Calculated properties

HSEsol run on (010)-oriented monoclinic Cs2In2As2O surface in C2/m, 6.5 Å thick film finished: ionization potential = 4.20 eV
TM run on orthorhombic iridium diboride in Pmmn finished: calculated band gap Eg = 0.00 eV
r²SCAN run on (110)-oriented tetragonal MgZr3Ti2 surface in P4/mmm, 6.4 Å thick film finished: work function φ = 3.67 eV
vdW-DF-C09 run on rhombohedral IGZO in R3m, neutral N at an interstitial site, supercell size: 28 atoms (remark: doubtful) finished: calculated widest DOS gap near the Fermi level EF = 0.582 eV [observed: undoped InGaZnO4 (R-3m): band gap 3.5 eV (single crystal)]
GGA-PBEsol run on orthorhombic MgFeAlO4 in Imma, neutral Mg-site vacancy, 28-atom supercell, elemental reference states finished: defect formation enthalpy ΔHf = 7.11 eV
PET-OMAD-S (machine-learned potential) run on tetragonal Na2CdSiS4 in I-42m finished: mean atomic volume = 20.2 Å3/atom
TASK run on rhombohedral NaScIn2Cl6 in R3, neutral In self-interstitial, supercell size: 30 atoms finished: net μ_spin per cell = 1 Bohr magnetons, max. atomic spin moment ms = 0.140 Bohr magnetons
DFT-LDA run on Sc3RuPt2 in P4/mmm, neutral Ru-on-Pt antisite, 24-atom cell, from the pure elements (remark: doubtful: it includes the strain energy of another functional's geometry) finished: defect formation enthalpy ΔHf = 1.25 eV
r²SCAN run on (101)-oriented tetragonal Ag3Cu surface in P4/nmm, 8.4 Å thick film finished: average distance from each atom to its closest neighbor = 2.683 Å, vertical distance between the film's topmost and bottommost nuclei = 7.651 Å, minimum interatomic distance = 2.404 Å
GGA-PBEsol run on (11-20)-oriented hexagonal BaAgBi surface in P-6m2, 7.3 Å thick film finished: electronic DOS in a window of about ±0.2 eV centered on the Fermi energy = 0.250 states/eV per atom
GGA-PBEsol run on Ga3Al5N7P in P3m1 finished: cell parameter a = 3.202 Å, lattice constant c = 21.19 Å
r²SCAN run on monoclinic IrCu in C2/m finished: cell parameter a = 13.61 Å, length of lattice vector b = 2.694 Å, lattice constant c = 4.529 Å, calculated density = 16.20 g/cm3, average distance from each atom to its closest neighbor = 2.551 Å, β angle of the conventional unit cell = 108.6 deg